Calculated properties

According to RPBE + Boltzmann transport with electron-phonon scattering, Al2LiPt (Fm-3m, No. 225) (remark: the same calculation in r2SCAN missed its lab check) has a phonon-limited resistivity at 295 K of 6.89 μΩ cm and an electron mean free path at 295 K, as ρλ over the phonon-limited resistivity of 15.8 nm.

According to PBEsol + Boltzmann transport with electron-phonon scattering, OTi2Zr (Cmmm, No. 65) (lattice parameters ordered b > a > c) (remark: the same calculation in r2SCAN missed its lab check) has a phonon-limited resistivity at 295 K (along a) of 24.5 μΩ cm, a phonon-limited resistivity at 295 K (along b) of 28.6 μΩ cm, a phonon-limited resistivity at 295 K (along c) of 34.5 μΩ cm, a phonon-limited resistivity at 295 K (from the conductivity's mean over directions) of 28.6 μΩ cm and an electron mean free path at 295 K, as ρλ over the phonon-limited resistivity of 4.71 nm.

At the r2SCAN + Boltzmann transport with electron-phonon scattering level, LiPd (P-6m2, No. 187) (remark: this method missed its lab check) shows a phonon-limited resistivity at 295 K (along a) of 2.28 μΩ cm, a phonon-limited resistivity at 295 K (along c) of 9.46 μΩ cm, a phonon-limited resistivity at 295 K (from the conductivity's mean over directions) of 3.05 μΩ cm and an electron mean free path at 295 K, as ρλ over the phonon-limited resistivity of 38.2 nm.

According to r2SCAN + Boltzmann transport with electron-phonon scattering, hafnium tin carbide MAX phase (P6_3/mmc, No. 194) (remark: this method missed its lab check) has a phonon-limited resistivity at 295 K (along a) of 12.4 μΩ cm, a phonon-limited resistivity at 295 K (along c) of 26.7 μΩ cm, a phonon-limited resistivity at 295 K (from the conductivity's mean over directions) of 15.1 μΩ cm and an electron mean free path at 295 K, as ρλ over the phonon-limited resistivity of 9.02 nm.

At the RPBE + Boltzmann transport with electron-phonon scattering level, CuMgSn (F-43m, No. 216) (remark: the same calculation in r2SCAN missed its lab check) shows a phonon-limited resistivity at 295 K of 6.73 μΩ cm and an electron mean free path at 295 K, as ρλ over the phonon-limited resistivity of 16.7 nm.

At the r2SCAN + spin-orbit coupling + Boltzmann transport level, B2 PdSc (remark: the same calculation in r2SCAN missed its lab check) shows a phonon-limited resistivity at 295 K of 10.6 μΩ cm, a phonon-limited resistivity at 373 K of 13.5 μΩ cm and a phonon-limited resistivity at 673 K of 24.3 μΩ cm.

At the RPBE + Boltzmann transport with electron-phonon scattering level, NiH (Fm-3m) (remark: the same calculation in r2SCAN missed its lab check) shows a phonon-limited resistivity at 295 K of 5.87 μΩ cm and an electron mean free path at 295 K, as ρλ over the phonon-limited resistivity of 12.4 nm.

At the r2SCAN + Boltzmann transport with electron-phonon scattering level, Zr2Cu (I4/mmm) (remark: this method missed its lab check; the lattice has imaginary phonons at 295 K in one or more functionals) shows a phonon-limited resistivity at 295 K (along a) of 30.5 μΩ cm, a phonon-limited resistivity at 295 K (along c) of 39.3 μΩ cm, a phonon-limited resistivity at 295 K (from the conductivity's mean over directions) of 33.0 μΩ cm and an electron mean free path at 295 K, as ρλ over the phonon-limited resistivity of 4.97 nm.

At the RPBE + Boltzmann transport level, CaCu5-type Cu5La (P6/mmm, No. 191) (remark: the same calculation in r2SCAN missed its lab check) shows a phonon-limited resistivity at 295 K (along a) of 34.8 μΩ cm, a phonon-limited resistivity at 295 K (along c) of 14.1 μΩ cm and a phonon-limited resistivity at 295 K (averaged over directions) of 23.4 μΩ cm.

At the PBEsol + Boltzmann transport with electron-phonon scattering level, PtPb (P63/mmc) (remark: the same calculation in r2SCAN missed its lab check) shows a phonon-limited resistivity at 295 K (along a) of 13.1 μΩ cm, a phonon-limited resistivity at 295 K (along c) of 27.6 μΩ cm, a phonon-limited resistivity at 295 K (from the conductivity's mean over directions) of 15.8 μΩ cm and an electron mean free path at 295 K, as ρλ over the phonon-limited resistivity of 6.18 nm.

According to RPBE + Boltzmann transport with electron-phonon scattering, L21 AlNi2Sc (remark: the same calculation in r2SCAN missed its lab check) has a phonon-limited resistivity at 295 K of 14.1 μΩ cm and an electron mean free path at 295 K, as ρλ over the phonon-limited resistivity of 6.48 nm.

According to r2SCAN + Boltzmann transport, CrB-type ScSi (Cmcm) (remark: this method missed its lab check) has a phonon-limited resistivity at 295 K (along a) of 46.7 μΩ cm, a phonon-limited resistivity at 295 K (along b) of 29.6 μΩ cm, a phonon-limited resistivity at 295 K (along c) of 8.73 μΩ cm and a phonon-limited resistivity at 295 K (averaged over directions) of 17.7 μΩ cm.

At the r2SCAN + Boltzmann transport with electron-phonon scattering level, C11b molybdenum digermanide (remark: this method missed its lab check) shows a phonon-limited resistivity at 295 K (along a) of 33.5 μΩ cm, a phonon-limited resistivity at 295 K (along c) of 19.9 μΩ cm, a phonon-limited resistivity at 295 K (from the conductivity's mean over directions) of 27.3 μΩ cm and an electron mean free path at 295 K, as ρλ over the phonon-limited resistivity of 20.2 nm.

According to PBEsol + Boltzmann transport with electron-phonon scattering, L12 NbRh3 (remark: the same calculation in r2SCAN missed its lab check) has a phonon-limited resistivity at 295 K of 8.02 μΩ cm and an electron mean free path at 295 K, as ρλ over the phonon-limited resistivity of 11.5 nm.

According to r2SCAN + Boltzmann transport with electron-phonon scattering, CsCl-type LuPd (Pm-3m) (remark: this method missed its lab check) has a phonon-limited resistivity at 295 K of 7.77 μΩ cm and an electron mean free path at 295 K, as ρλ over the phonon-limited resistivity of 10.8 nm.

At the RPBE + Boltzmann transport with electron-phonon scattering level, B33 HfNi (Cmcm) (axes a < c < b) (remark: the same calculation in r2SCAN missed its lab check; the phonons aren't converged) shows a phonon-limited resistivity at 295 K (along a) of 27.6 μΩ cm, a phonon-limited resistivity at 295 K (along b) of 33.4 μΩ cm, a phonon-limited resistivity at 295 K (along c) of 33.4 μΩ cm, a phonon-limited resistivity at 295 K (from the conductivity's mean over directions) of 31.2 μΩ cm and an electron mean free path at 295 K, as ρλ over the phonon-limited resistivity of 4.35 nm.

According to RPBE + Boltzmann transport, L12 ScPd3 (Pm-3m) (remark: the same calculation in r2SCAN missed its lab check) has a phonon-limited resistivity at 295 K of 12.5 μΩ cm, a phonon-limited resistivity at 373 K of 15.6 μΩ cm and a phonon-limited resistivity at 673 K of 25.6 μΩ cm.

According to PBEsol + Boltzmann transport, CuAuSn (I4/mmm) (remark: the same calculation in r2SCAN missed its lab check) has a phonon-limited resistivity at 295 K (along a) of 8.67 μΩ cm, a phonon-limited resistivity at 295 K (along c) of 14.7 μΩ cm and a phonon-limited resistivity at 295 K (averaged over directions) of 10.0 μΩ cm.

According to PBEsol + Boltzmann transport with electron-phonon scattering, rock-salt LaSe (Fm-3m) (remark: the same calculation in r2SCAN missed its lab check; without dispersion, so weakly bound layers or chains may lie too far apart) has a phonon-limited resistivity at 295 K of 17.7 μΩ cm and an electron mean free path at 295 K, as ρλ over the phonon-limited resistivity of 6.73 nm.

According to r2SCAN + Boltzmann transport, Ru2Sc (P6_3/mmc, No. 194) (remark: this method missed its lab check; the mean free path is too short for Boltzmann transport to be reliable) has a phonon-limited resistivity at 295 K (along a) of 74.4 μΩ cm, a phonon-limited resistivity at 295 K (along c) of 44.7 μΩ cm and a phonon-limited resistivity at 295 K (averaged over directions) of 60.9 μΩ cm.

According to r2SCAN + Boltzmann transport, fluorite-type AuGa2 (remark: this method missed its lab check) has a phonon-limited resistivity at 295 K of 10.2 μΩ cm, a phonon-limited resistivity at 373 K of 13.0 μΩ cm and a phonon-limited resistivity at 673 K of 23.6 μΩ cm.

At the r2SCAN + Boltzmann transport level, FeSi-type AlPd (remark: this method missed its lab check) shows a phonon-limited resistivity at 295 K of 13.1 μΩ cm, a phonon-limited resistivity at 373 K of 17.0 μΩ cm and a phonon-limited resistivity at 673 K of 31.4 μΩ cm.

According to r2SCAN + Boltzmann transport with electron-phonon scattering, CsCl-type HfOs (remark: this method missed its lab check) has a phonon-limited resistivity at 295 K of 4.03 μΩ cm and an electron mean free path at 295 K, as ρλ over the phonon-limited resistivity of 68.9 nm.

At the RPBE + Boltzmann transport with electron-phonon scattering level, rock salt lutetium monosulfide (remark: the same calculation in r2SCAN missed its lab check; the phonons aren't converged) shows a phonon-limited resistivity at 295 K of 34.6 μΩ cm and an electron mean free path at 295 K, as ρλ over the phonon-limited resistivity of 2.81 nm.

According to PBEsol + Boltzmann transport, Mg2Ni3Si Laves phase (remark: the same calculation in r2SCAN missed its lab check) has a phonon-limited resistivity at 295 K (along a) of 24.7 μΩ cm, a phonon-limited resistivity at 295 K (along c) of 6.95 μΩ cm and a phonon-limited resistivity at 295 K (averaged over directions) of 13.3 μΩ cm.

At the r2SCAN + Boltzmann transport level, Ni4SiY (Cmmm, No. 65) (with lattice parameters ordered a < b) (remark: this method missed its lab check) shows a phonon-limited resistivity at 295 K (along a) of 19.1 μΩ cm, a phonon-limited resistivity at 295 K (along b) of 11.8 μΩ cm, a phonon-limited resistivity at 295 K (along c) of 14.9 μΩ cm and a phonon-limited resistivity at 295 K (averaged over directions) of 14.7 μΩ cm.

According to r2SCAN + Boltzmann transport with electron-phonon scattering, Heusler Cu2TiIn (Fm-3m) (remark: this method missed its lab check) has a phonon-limited resistivity at 295 K of 18.6 μΩ cm and an electron mean free path at 295 K, as ρλ over the phonon-limited resistivity of 6.64 nm.

According to r2SCAN + Boltzmann transport, γ-MoNi3 (with lattice parameters ordered a < b) (remark: this method missed its lab check) has a phonon-limited resistivity at 295 K (along a) of 46.2 μΩ cm, a phonon-limited resistivity at 295 K (along b) of 9.86 μΩ cm, a phonon-limited resistivity at 295 K (along c) of 60.4 μΩ cm and a phonon-limited resistivity at 295 K (averaged over directions) of 21.5 μΩ cm.

According to r2SCAN + Boltzmann transport with electron-phonon scattering, CrB-type calcium monosilicide (lattice parameters ordered b > a > c) (remark: this method missed its lab check) has a phonon-limited resistivity at 295 K (along a) of 40.0 μΩ cm, a phonon-limited resistivity at 295 K (along b) of 66.4 μΩ cm, a phonon-limited resistivity at 295 K (along c) of 23.4 μΩ cm, a phonon-limited resistivity at 295 K (from the conductivity's mean over directions) of 36.2 μΩ cm and an electron mean free path at 295 K, as ρλ over the phonon-limited resistivity of 8.38 nm.

According to RPBE + Boltzmann transport with electron-phonon scattering, Cd2Lu (P6/mmm, No. 191) (remark: the same calculation in r2SCAN missed its lab check; the lattice has imaginary phonons at 295 K in one or more functionals; the phonons aren't converged) has a phonon-limited resistivity at 295 K (along a) of 18.0 μΩ cm, a phonon-limited resistivity at 295 K (along c) of 14.2 μΩ cm, a phonon-limited resistivity at 295 K (from the conductivity's mean over directions) of 16.5 μΩ cm and an electron mean free path at 295 K, as ρλ over the phonon-limited resistivity of 6.72 nm.

According to r2SCAN + Boltzmann transport, BiPd (P6_3/mmc, No. 194) (remark: this method missed its lab check) has a phonon-limited resistivity at 295 K (along a) of 10.4 μΩ cm, a phonon-limited resistivity at 295 K (along c) of 13.3 μΩ cm and a phonon-limited resistivity at 295 K (averaged over directions) of 11.2 μΩ cm.

At the PBEsol + Boltzmann transport with electron-phonon scattering level, L12 NbZn3 (Pm-3m) (remark: the same calculation in r2SCAN missed its lab check) shows a phonon-limited resistivity at 295 K of 10.6 μΩ cm and an electron mean free path at 295 K, as ρλ over the phonon-limited resistivity of 13.8 nm.